Computed values

Crystal	Symmetry	Case	Theory	Remark	Result
OsIrCu$_{2}$O$_{6}$	R-3	-	r²SCAN	-	average DOS within approximately ±0.4 eV of the Fermi level 0.666 states/eV per atom
PtTiSe$_{4}$	P-3m1	$\mathrm{V_{Se}}^{0}$ center (next to 3 Pt), 24-site supercell	PBE+D3(BJ)	-	average DOS within approximately ±0.4 eV of the Fermi level 0.384 states/eV per atom
WNbSe$_{4}$	P-6m2	-	optB88-vdW	-	average DOS within approximately ±0.4 eV of the Fermi level 0.393 states/eV per atom
Al$_{4}$CuRu	I422	$\mathrm{V_{Cu}}^{0}$ center, 24-site supercell	PBE	-	average DOS within approximately ±0.4 eV of the Fermi level 0.505 states/eV per atom
Ti2Sn	P63/mmc	-	PBEsol	doubtful: the average over energy may be far from the value at the Fermi level itself, and can even change the other way	average DOS within approximately ±0.4 eV of the Fermi level 0.911 states/eV per atom
NaTl-type lithium aluminide	-	-	r²SCAN	-	average DOS within approximately ±0.4 eV of the Fermi level 0.136 states/eV per atom
InY$_{3}$P$_{4}$	Pm-3m	-	PBEsol	-	average DOS within approximately ±0.4 eV of the Fermi level 0.232 states/eV per atom
V3CN2	P-3m1	-	rSCAN	-	average DOS within approximately ±0.4 eV of the Fermi level 0.716 states/eV per atom
Al$_{3}$Pt$_{2}$	P-3m1	ε$_{biaxial}$ = -0.8%, strain plane (0001)	PBE	-	average DOS within approximately ±0.4 eV of the Fermi level 0.186 states/eV per atom
NbTi$_{2}$Hf$_{2}$N$_{5}$	R3m	-	r2SCAN+SOC	-	average DOS within approximately ±0.4 eV of the Fermi level 0.366 states/eV per atom
L10 PdPt	P4/mmm	$\mathrm{Fe_{Pt}}$ center, 25% Fe doping, -0.75% biaxial strain in the (001) plane	PBEsol	-	average DOS within approximately ±0.4 eV of the Fermi level 1.273 states/eV per atom; spin polarisation in the vicinity of the Fermi level -26.20 %; total magnetic moment per cell 4.944 μ_B; maximum atom-resolved spin moment 3.290 μ_B
ordered Ta$_{0.5}$Nb$_{0.5}$C	R-3m	$\mathrm{H_{i}}^{0}$ center, 28-site supercell	PW91	-	average DOS within approximately ±0.4 eV of the Fermi level 0.311 states/eV per atom
AgPt3Au2	C2	-	r²SCAN	-	average DOS within approximately ±0.4 eV of the Fermi level 0.708 states/eV per atom
Mo$_{5}$Ge$_{3}$	I4/mcm	-	PBE	-	average DOS within approximately ±0.4 eV of the Fermi level 0.683 states/eV per atom
anti-CdI2-type dititanium oxide	-	vanadium at the titanium position, doped with 25% vanadium	WC	-	average DOS within approximately ±0.4 eV of the Fermi level 0.599 states/eV per atom
Mg10Al3In	Cm	-	r²SCAN	-	average DOS within approximately ±0.4 eV of the Fermi level 0.348 states/eV per atom
ordered WGe$_{0.75}$Si$_{1.25}$	Amm2	$\mathrm{Mo_{W}}$ center (next to 2 Ge and 8 Si), doped with 25% molybdenum	rSCAN	-	average DOS within approximately ±0.4 eV of the Fermi level 0.130 states/eV per atom
9R lithium metal	-	$\mathrm{V_{Li}}^{0}$ center (site 2 of 2), 48-site supercell	PBEsol	-	average DOS within approximately ±0.4 eV of the Fermi level 0.473 states/eV per atom
WTi$_{2}$HfSi$_{8}$	Pm	$\mathrm{V_{Si}}^{0}$ center (site 3 of 8), 24-site supercell	PBEsol	-	average DOS within approximately ±0.4 eV of the Fermi level 0.307 states/eV per atom
Ga$_{3}$AsSb$_{2}$	P3m1	$\mathrm{Ge_{Sb}}$ center (site 2 of 2), doped with 25% germanium	LAK	doubtful	average DOS within approximately ±0.4 eV of the Fermi level 0.206 states/eV per atom
ReMo$_{2}$WS$_{8}$	Pmm2	$\mathrm{V_{S}}^{0}$ center (next to 1 Mo and 2 Re), 24-site supercell	r2SCAN+D3(BJ)	doubtful: the average over energy may be far from the value at the Fermi level itself, and can even change the other way	average DOS within approximately ±0.4 eV of the Fermi level 0.122 states/eV per atom
Ag$_{2}$Sr	Imma	-	r²SCAN	doubtful: the k-mesh, or the interpolation on it, may be too coarse	average DOS within approximately ±0.4 eV of the Fermi level 0.378 states/eV per atom
Ga2CO	P3m1	-	MS2	-	average DOS within approximately ±0.4 eV of the Fermi level 0.094 states/eV per atom
Au2Ag	Immm	neutral Au vacancy, 27-atom cell	PBE	-	average DOS within approximately ±0.4 eV of the Fermi level 0.239 states/eV per atom